{"compound": "CH3CH2I* → CH3CHI* + H* on Rh(111) precovered with 9.9 CO/nm²", "system": "surface cell area 1.01 nm²", "method": "optB88-vdW//rev-vdW-DF2", "remark": "not checked against measurements; the layer rearranges into a higher form than its reference, and a lower one may exist; an adsorbed state may be short-lived", "reaction energy with each species adsorbed separately [eV]": 0.98}
{"compound": "the reaction Al(CH3)F* → AlF* + CH3* on Al-terminated Ni2Al3(10-11)", "method": "r2SCAN+rVV10//rev-vdW-DF2", "remark": "this method puts whole depositions too far uphill", "reaction energy with each species adsorbed separately [eV]": -0.18}
{"compound": "decomposition of chemisorbed or physisorbed CH2CHNCCH2 to surface-bound CH2CNCCH2 and H on Co/Si-terminated CoSi2(110)", "method": "optB88-vdW//rev-vdW-DF2", "remark": "not checked against measurements; the surface itself rearranges", "reaction energy with each species adsorbed separately [eV]": 0.29}
{"compound": "hydrogenated amorphous silicon (a-Si:H) containing 10% hydrogen (H12Si108 supercell)", "system": "reaction Si-Si + H2S → Si-SH + H-Si of one molecule with one Si-Si bond, lowest obtained in a survey of bonds of the same type", "method": "rev-vdW-DF2 on r2SCAN+rVV10 geometries", "remark": "the same calculation in r2SCAN+rVV10 missed its lab check on reaction energies; a learned potential made the glass; some cells of the glass have a lower form; includes a settling of the glass itself", "reaction energy ΔE referenced to the isolated molecule and the bare glass, negative if favorable [eV]": -1.75}
{"compound": "amorphous As2Se3", "system": "reaction Se-Se + H2O → Se-OH + H-Se of one molecule with one Se-Se bond, at one 2.46 Å bond picked for a low transition state, with the attacked Se bonded to 1 As and 1 Se, and the leaving Se to 1 As and 1 Se at an angle of 80° to the bond", "method": "PBE0-D3(BJ) on r2SCAN+rVV10 geometries", "remark": "the same calculation in r2SCAN+rVV10 missed its lab check on reaction energies; a learned potential made the glass", "reaction energy ΔE referenced to the isolated molecule and the bare glass, negative if favorable [eV]": 1.07}
{"compound": "F-transfer step from adsorbed SiF4 to the Pt(111) surface, SiF4* → SiF3* + F*", "method": "optB88-vdW//rev-vdW-DF2", "remark": "not checked against measurements", "reaction energy with each species adsorbed separately [eV]": 1.03}
{"compound": "decomposition CHCHCC* → C2H2* + C2* on CuAl(001) in its η2 phase (Al/Cu-terminated, axes b < c < a)", "method": "rev-vdW-DF2", "remark": "not checked against measurements", "reaction energy with each species adsorbed separately [eV]": 0.43}
{"compound": "α-cristobalite SiO2(101) surface with 4.9 single silanols/nm²", "system": "etch step (*O)2SiCl2 + HCl(g) + H2O(g) → (*O)SiCl3 + *OH + H2O(g) (HCl breaking the Si-O back bond, with H2O as the proton's relay; once the site has reacted with 1 HCl), 1.63 nm² surface cell", "method": "RPBE//r2SCAN+rVV10", "remark": "not checked against measurements", "reaction energy ΔE_r (free reactants → free products) [eV]": 0.99, "reaction energy from separated reactants to separated products at the most favorable site found [eV]": 0.19, "ΔE_rxn from isolated reactants to adsorbed products (before desorption) [eV]": 0.73}
{"compound": "reaction CNH* → CN* + H* on Al-terminated D023-ZrAl3(110)", "method": "rev-vdW-DF2", "remark": "not checked against measurements", "reaction energy with each species adsorbed separately [eV]": -0.28}
{"compound": "surface reaction Al(CH2CHCH2)(C2H5)2_ads → Al(C2H5)2_ads + CH2CHCH2_ads on NiAl(100), Al termination", "method": "optB88-vdW//rev-vdW-DF2", "remark": "this method puts whole depositions too far uphill", "reaction energy with each species adsorbed separately [eV]": -0.58}
{"compound": "hydroxylated monoclinic HfO2(-111) with 2.3 terminal and 2.3 bridging OH/nm²", "system": "reaction O-Si(OEt)3* + H2O → O-Si(OH)(OEt)2* + EtOH (co-reactant's ligand exchange; following O-H* + Si(OEt)4 → O-Si(OEt)3* + EtOH; the grafted Si is bonded to two O of the surface), 1.31 nm² surface cell", "method": "rev-vdW-DF2//r2SCAN+rVV10", "remark": "not checked against measurements; other bonds change too", "net reaction energy including product desorption, from separated reactants to separated products [eV]": 0.30, "energy of reaction from isolated reactants to adsorbed products, before any product desorbs [eV]": -0.04, "energy of desorption of the gaseous product [eV]": 0.34}
{"compound": "otherwise H-passivated Ge(110) surface", "system": "reaction I* + H* → HI(g) (recombinative desorption) at two bonded surface atoms (Ge-I and Ge-H), 1.36 nm² surface cell", "method": "r2SCAN+rVV10", "remark": "not checked against measurements", "reaction energy including product desorption [eV]": 2.40, "ΔE_r to the adsorbed product state, prior to desorption [eV]": 2.00, "energy of desorption of the gaseous product [eV]": 0.40}
{"compound": "the reaction Al(CH3CH(CH2)CH3)3Br* + TaBr4* → Al(CH3CH(CH2)CH3)2Br* + Ta(CH3CH(CH2)CH3)Br4* on Al-terminated Al3Ta(110)", "method": "optB88-vdW//rev-vdW-DF2", "remark": "this method puts whole depositions too far uphill", "reaction energy with each species adsorbed separately [eV]": 0.78}
{"compound": "CH2NH* dissociation into CH2N* + H* on ScSi(010) (Sc/Si termination, c < a < b setting)", "method": "rev-vdW-DF2", "remark": "not checked against measurements", "reaction energy with each species adsorbed separately [eV]": -0.18}
{"compound": "clean AlN(0001)-2×2 with Al adatoms", "system": "reaction N2H4(g) → NH2* + NH2* (dissociative adsorption; NH2 goes to the Al adatom and NH2 to the Al rest atom) at an adatom and the nearest rest atom (bare Al and bare Al), 1.00 nm² cell", "method": "HSE06-D3(BJ)//r2SCAN+rVV10", "remark": "not checked against measurements", "E(product) − E(separated reactants) [eV]": -4.97}
{"compound": "a-Si3N4 surface at coverages of 4.3 nm⁻² for NH2 and 4.3 nm⁻² for NH", "system": "etch step (*N)2SiF2 + HF(g) + HF(g) → (*N)SiF3 + *NH + HF(g) (HF breaking the Si-N back bond, with a second HF as the proton's relay; once the site has reacted with 1 HF), at the Si atom initially bonded to two F (1.59, 1.61 Å) and two N (1.73, 1.75 Å), 1.73 Å bond cleaved, 1.16 nm² surface cell", "method": "HSE06-D3(BJ)//r2SCAN+rVV10 with a ωB97M-V cluster correction", "remark": "not checked against measurements; its edge-sharing tetrahedra may be unusually reactive; one patch of a glass that a learned potential made; one site of one small amorphous model; the surface is metastable, as it has a lower form", "reaction energy ΔE_r (free reactants → free products) [eV]": -0.17, "ΔE_rxn from isolated reactants to adsorbed products (before desorption) [eV]": -0.90}
{"compound": "Si(100)-(2×1) bearing one H and one OH per dimer, with the OH groups lined up along one side of the row", "system": "etch step (*Si)2(*SiH)Si(OH) + HBr(g) → (*Si)2SiBr(OH) + *SiH2 (HBr breaking the Si-Si dimer bond), 1.18 nm² surface cell", "method": "r2SCAN+rVV10", "remark": "not checked against measurements; the surface is metastable, as it has a lower form", "energy of the product relative to the separated reactants [eV]": -1.04}
{"compound": "amorphous MgSiO3", "system": "reaction Mg-O + NH3 → Mg-NH2 + H-O of one molecule with one Mg-O bond, mean over 3 typical bonds", "method": "rev-vdW-DF2 on r2SCAN+rVV10 geometries", "remark": "the same calculation in r2SCAN+rVV10 missed its lab check on reaction energies; a learned potential made the glass; the search is unsure in glasses with a metal; at some sites the attacked bond doesn't fully break", "reaction energy ΔE referenced to the isolated molecule and the bare glass, negative if favorable [eV]": 1.67}
{"compound": "decomposition of chemisorbed or physisorbed Hf(NH)F to surface-bound Hf(NH) and F on Hf/N-terminated HfN(100)", "method": "optB88-vdW//rev-vdW-DF2", "remark": "this method puts whole depositions too far uphill", "reaction energy with each species adsorbed separately [eV]": 0.78}
{"compound": "α-AlF3(01-12) with one extra AlF3 formula unit", "system": "ligand transfer F* + Al(NMe2)3 → NMe2* + AlF(NMe2)2, which hands NMe2 to the added Al atom (originally bonded to 5 F), 1.92 nm² surface cell", "method": "r2SCAN+rVV10", "remark": "not checked against measurements; the product has a lower form", "ΔE (most strongly bound state found → separated products) [eV]": 3.11}
{"compound": "amorphous SiOCN (hydrogen content 11 at.%, cell composition Si40O40N18C10H14)", "system": "reaction Si-C + CH3OH → Si-OCH3 + H-C of one molecule with one Si-C bond, site selected as typical, Si–C distance 1.84 Å, first shell of 1 O and 3 C for the attacked Si, 2 H and 2 Si for the leaving C, Si–C–neighbor angles 105°, 109°, 114°", "method": "PBE0-D3(BJ) on r2SCAN+rVV10 geometries", "remark": "the same calculation in r2SCAN+rVV10 missed its lab check on reaction energies; the glass is a bond-switching model", "reaction energy ΔE referenced to the isolated molecule and the bare glass, negative if favorable [eV]": 0.68}
{"compound": "surface dissociation AlH3(N(CH3)3)* → AlH3* + N(CH3)3* on RuAl(110) with Al/Ru termination", "method": "RPBE//rev-vdW-DF2", "remark": "this method puts whole depositions too far uphill", "reaction energy with each species adsorbed separately [eV]": 0.31}
{"compound": "Cu(111) clean surface", "system": "reaction NMe2* + H* → HNMe2 (ligand's removal by adsorbed hydrogen; following HNMe2 → NMe2* + H*), 0.88 nm² surface cell", "method": "rev-vdW-DF2//r2SCAN+rVV10", "remark": "not checked against measurements", "reaction energy including product desorption [eV]": 0.08, "ΔE_r to the adsorbed product state, prior to desorption [eV]": -0.77, "energy of desorption of the gaseous product [eV]": 0.85}
{"compound": "amorphous phase of Na2Si2O5", "system": "reaction Na-O + HF → Na-F + H-O of one molecule with one Na-O bond, averaged over 3 representative bonds", "method": "r2SCAN on r2SCAN+rVV10 geometries", "remark": "the same calculation in r2SCAN+rVV10 missed its lab check on reaction energies; a learned potential made the glass; the search is unsure in glasses with a metal; many such bonds gave no path; at some sites the attacked bond doesn't fully break", "reaction energy ΔE referenced to the isolated molecule and the bare glass, negative if favorable [eV]": -0.82}
{"compound": "amorphous GeSe", "system": "reaction Ge-Ge + NH3 → Ge-NH2 + H-Ge of one molecule with one Ge-Ge bond, at one 2.5 Å bond picked for a low transition state and for a low product, with the attacked Ge bonded to 3 Se and 1 Ge, and the leaving Ge to 4 Ge at angles of 82°, 107° and 112° to the bond", "method": "PBE0-D3(BJ) on r2SCAN+rVV10 geometries", "remark": "the same calculation in r2SCAN+rVV10 missed its lab check on reaction energies; a learned potential made the glass", "reaction energy ΔE referenced to the isolated molecule and the bare glass, negative if favorable [eV]": 0.29}
{"compound": "elementary step Si2H6* → 2 SiH3* on a CoSi(100) slab exposing both Co and Si and precovered with 3.4 CH2CHCH2/nm²", "system": "surface cell area 1.17 nm²", "method": "r2SCAN+rVV10//rev-vdW-DF2", "remark": "not checked against measurements; the layer rearranges into a higher form than its reference, and a lower one may exist; an adsorbed state may be short-lived; it may split as it lands; the slab's lower magnetic state isn't used", "reaction energy with each species adsorbed separately [eV]": -0.19}
{"compound": "conversion of adsorbed CH3C(O)O and adsorbed oxygen into adsorbed CH2C(O)O and adsorbed OH on Ir(100)", "method": "r2SCAN+rVV10//rev-vdW-DF2", "remark": "not checked against measurements", "reaction energy with each species adsorbed separately [eV]": -0.31}
{"compound": "the reaction ZrCp2Cl2* + SiCl3* → ZrCp2Cl* + SiCl4* on Si-terminated ZrSi2(021) (axes c < a < b)", "method": "optB88-vdW//rev-vdW-DF2", "remark": "this method puts whole depositions too far uphill", "reaction energy with each species adsorbed separately [eV]": 1.33}
{"compound": "reaction H2* → 2 H* on Al/Co-terminated CoAl(110) precovered with 3.3 N(CH3)2 per nm²", "system": "surface cell area 0.91 nm²", "method": "r2SCAN+rVV10//rev-vdW-DF2", "remark": "not checked against measurements; the slab's lower magnetic state isn't used", "reaction energy with each species adsorbed separately [eV]": -1.71}
{"compound": "GaN(0001) with three F for every four top Ga atoms", "system": "ligand transfer F* + SiHCl(CH3)2 → Cl* + SiHF(CH3)2, which hands Cl to a top Ga atom (originally bonded to 3 N and 3 F), 1.40 nm² surface cell", "method": "ωB97M-V//r2SCAN+rVV10", "remark": "not checked against measurements; other bonds change too; the polar slab has an unscreened field", "reaction energy ΔE = E(separated products) − E(separated reactants) [eV]": -0.65, "ΔE_des of the gaseous product [eV]": 1.29}
{"compound": "conversion of adsorbed CHCHCHCHCHCH and adsorbed oxygen into adsorbed CHCHCHCHCCH and adsorbed OH on W(110)", "method": "optB88-vdW//rev-vdW-DF2", "remark": "not checked against measurements", "reaction energy with each species adsorbed separately [eV]": 0.37}
{"compound": "splitting of surface-bound SiH3OCH3 into surface-bound CH3O and SiH3 on the Si-terminated (210) face of HfSi (b shortest, a longest)", "method": "optB88-vdW//rev-vdW-DF2", "remark": "not checked against measurements", "reaction energy with each species adsorbed separately [eV]": -0.16}